First-principles data

compound  space group  functional  ⟨ε_2^inter⟩ (800–2500 nm)
Ir4RhY2B4  No. 69  DFT (r2SCAN)  22
Al3Au2RhZrHf2  No. 38  DFT (r2SCAN)  31
NbCrB2  Amm2  DFT (r2SCAN)  33
Ni  No. 166  DFT (r2SCAN)  42
ScTi2Pt9  P4/mmm  DFT (r2SCAN)  31
InPd3Mn2  No. 65  DFT (r2SCAN)  35
In2Pd8Se  No. 71  DFT (r2SCAN)  35
Ni5Ti4Mg  No. 123  DFT (r2SCAN)  27
Sn4Ni2La3  No. 12  DFT (r2SCAN)  27
Sn2Ga3RhY3  No. 189  DFT (r2SCAN)  18
ScPdAg  Cmcm  DFT (r2SCAN)  31
TiNi2Zn  P4/mmm  DFT (r2SCAN)  26
ReSm2C2  No. 62  DFT (r2SCAN)  22
In3Au2PtY3  No. 189  DFT (r2SCAN)  22
Ag3O  No. 162  DFT (r2SCAN)  8.6
Tl4RbF12  No. 229  DFT (r2SCAN)  0.05
NiMo12Si3  No. 47  DFT (r2SCAN)  61
In3Ir2RhY3  No. 189  DFT (r2SCAN)  44
Pd2La2Ge  No. 71  DFT (r2SCAN)  29
Zr2As  No. 62  DFT (r2SCAN)  36
InMg4Ba2Ge3  No. 115  DFT (r2SCAN)  12
PtPdRh  No. 156  DFT (r2SCAN)  70
MgPd6Al  P4/mmm  DFT (r2SCAN)  36
Zr3Rh4P4  Immm  DFT (r2SCAN)  30
Ba2CuAl7  P-4m2  DFT (r2SCAN)  29
In2AuZr3  No. 123  DFT (r2SCAN)  37
Pd6Cu2Ag  P-6m2  DFT (r2SCAN)  31
Au5Ag2Pd5  No. 12  DFT (r2SCAN)  24
Mg3Sb  No. 139  DFT (r2SCAN)  36
SrPtAl  Pbcm  DFT (r2SCAN)  22
Sn2Ag3La2  No. 12  DFT (r2SCAN)  27
Cu2AgTeSe4  No. 121  r2SCAN+rVV10  12